Task: estimate the DFT (LDA) result for ordered Ga0.2Al0.8N (space group I-4, #82).
Answer: hole conductivity effective mass (directional harmonic mean) 0.627 mₑ

Task: estimate the DFT-PBEsol result for NaSnF2Br (space group P21/m) (remark: doubtful).
Answer: hole conductivity effective mass (directional harmonic mean) 1.225 mₑ

Q: What does DFT-r2SCAN give for Sc2In3N5 (space group R3m)?
A: The hole conductivity effective mass (directional harmonic mean) is 0.529 mₑ.

Task: estimate the HSE12+SOC result for RbAlS2 (space group Ama2) (remark: doubtful).
Answer: hole conductivity effective mass (directional harmonic mean) 2.323 mₑ

Q: What does DFT-r2SCAN give for ScInS2 (space group P63/mmc)?
A: The hole conductivity effective mass (directional harmonic mean) is 0.298 mₑ.

Q: What does r2SCAN+D3(BJ) give for ordered Ba0.75Sr0.25O2 (space group Immm, #71)?
A: The hole conductivity effective mass (directional harmonic mean) is 2.821 mₑ.

Task: estimate the r2SCAN+D3(BJ) result for a sheet of Au2BrI (space group P42cm) (1 layer).
Answer: hole conductivity effective mass (directional harmonic mean) 0.438 mₑ

Task: estimate the DFT-r2SCAN result for Ag1 Cl6 Cs1 Sn1 (space group P312, #149) (remark: doubtful).
Answer: hole conductivity effective mass (directional harmonic mean) 5.980 mₑ

Q: What does r2SCAN+D4+SOC give for Ag4 Al1 Ga3 Te12 Zn4 (space group P1, #1)?
A: The hole conductivity effective mass (directional harmonic mean) is 0.163 mₑ.

Q: What does DFT-r2SCAN give for F3 In1 Li1 (space group P-1, #2)?
A: The hole conductivity effective mass (directional harmonic mean) is 1.476 mₑ.

Q: What does DFT-r2SCAN give for an atomically thin sheet of Br2 Nb1 O1 (space group P-1, #2) (1 monolayer) (remark: doubtful)?
A: The hole conductivity effective mass (directional harmonic mean) is 4.682 mₑ.

Task: estimate the r2SCAN+SOC result for S1 Se1 Tl1 Y1 (space group P63mc, #186).
Answer: hole conductivity effective mass (directional harmonic mean) 0.335 mₑ